First-principles data

r2SCAN+rVV10 run on Pm₃Rb₃S₈Zr (R-3m, No. 166) finished: splitting of the top two valence bands = 0.00 eV
r2SCAN+rVV10 run on KTlPaCl6 (P-31c) finished: energy above the ground-state hull = 33 meV atom⁻¹, E_coh = 4.06 eV/atom, mass per unit volume = 3.73 g/cc, E_form (SOC) = -2.038 eV/atom
r²SCAN run on MnRhPdZn (F-43m) finished: V/N = 14.0 Å^3/atom
r²SCAN run on Nb5Al (Cmmm) (remark: metallic, and in good metals electrons carry most of the heat) finished: Pugh ratio (K/G) = 3.26, P-wave velocity VP = 5.52 km/s, transverse sound velocity = 2.58 km/s, Debye-averaged speed of sound = 2.90 km/s, Debye temp. = 332 K, κL,min = 0.88 W/m·K
r²SCAN run on Hf2Pd9Bi (P4/mmm) finished: real part of the dielectric function at 633 nm = 14, imaginary part of the dielectric constant at a wavelength of 633 nm = 30
r²SCAN run on As₃Ba₂Pt₇Sc (I-4m2, No. 119) finished: N(EF) with SOC = 0.41 per eV per atom
r²SCAN run on NaBiB2O5 (C2) finished: formation energy = -2.12 eV/atom
r²SCAN run on Na₃PuSc₂Se₆ (C2/m, No. 12) finished: energy above the ground-state hull = 11 meV atom⁻¹, E_coh = 4.29 eV/atom, mass per unit volume = 4.99 g/cc, E_form (SOC) = -1.809 eV/atom
r²SCAN run on Mg₄Zn₃ (I4/mmm, No. 139) finished: average QTAIM atomic volume of Mg = 12.3 Å^3, average QTAIM atomic volume of Zn = 26.6 Å^3
r²SCAN run on InPdYZn (F-43m, No. 216) finished: V/N = 19.4 Å^3/atom
r²SCAN run on Y2IrCu (P4/mmm) finished: N(EF) with SOC = 0.58 per eV per atom, SOC-corrected cohesive energy = 5.18 eV/atom
r²SCAN run on Ni₄P₄Sr₃ (Immm, No. 71) finished: R at λ = 450 nm = 38 %, R at λ = 550 nm = 38 %, R at λ = 633 nm = 44 %, R at λ = 650 nm = 45 %